| compound | case | method | remark | quadrupole coupling C_Q of ¹⁷O [MHz] | field-gradient asymmetry η |
|---|---|---|---|---|---|
| a-InGaZnO<sub>4</sub> | O atom (bonded to 1 In, 1 Ga and 1 Zn; 3.26 Å from the defect) at an O vacancy (charge +2; the missing O was bonded to 2 In and 2 Zn; nearest metals Zn at 2.0 Å, In at 2.2 Å, In at 2.5 Å, Zn at 2.6 Å and Ga at 3.1 Å) | DFT-r2SCAN | such values missed their lab check; a learned potential made the glass; includes a lasting rearrangement of the glass | 5.84 | 0.32 |